Computed values

trigonal HgSn2SeTe2 (P-3m1)
functional: GGA-PBE
DOS near E_F (about ±0.2 eV): 0.373 states/eV per atom

HfTe2 (P-3m1)
functional: PBE+D3(BJ)
cell length a: 3.884 Å
c: 6.552 Å
theoretical density: 8.415 g/cm^3
mean NN distance: 2.870 Å
min. Hf–1NN distance: 2.870 Å
maximum distance from Hf to its first-shell neighbors: 2.870 Å
experiment: a = 3.949, c = 6.651 Å (octahedral, metal-rich sample)

orthorhombic VScSi2 (Pmn2_1)
functional: PET-OMat-S (machine-learned potential)
Voigt–Reuss–Hill shear modulus: 83.28 GPa
polycrystalline Young's modulus (Hill): 205.5 GPa

ordered Sn0.5Ge0.5Sb2Te4, two-dimensional (2D) nanosheet
functional: HSE
remark: doubtful: the k-points may have missed a band edge, or a crossing of bands
IP: 5.33 eV

HfS2, two-dimensional (2D) nanosheet
functional: GGA-PBE
calculated minimum direct band gap: 2.077 eV

PdAu3 (P-6m2)
functional: WC
mean atomic volume: 16.8 Å³ per atom

cotunnite-type BaH2
functional: optB88-vdW
hole effective mass m_h* harmonically averaged over directions: 1.357 m0

tetragonal NbTiPb2O6 (P4/mmm)
functional: PET-OMat-S (machine-learned potential)
remark: without LO-TO splitting
highest optical phonon frequency at Γ: 589 cm^-1

monoclinic ordered SnS1.25Se0.25Te0.5 (Cm)
functional: PET-OMAD-S (machine-learned potential)
mean atomic volume: 25.5 Å³ per atom

AgCuIn4 (I422), -3% biaxial strain in the (110) plane
functional: PBE+D3
DOS near E_F (about ±0.2 eV): 0.345 states/eV per atom

hexagonal Au5Sr (P6/mmm), -0.75% uniaxial strain along [0001]
functional: DFT-LDA
remark: without LO-TO splitting
highest optical phonon frequency at Γ: 207 cm^-1

orthorhombic V3HfSi8 (Amm2), +0.75% uniaxial strain along [001]
functional: GGA-PBEsol
cell length a: 7.126 Å
lattice parameter b: 3.463 Å
c: 13.22 Å
theoretical density: 5.661 g/cm^3
mean NN distance: 2.459 Å
min. Hf–1NN distance: 2.633 Å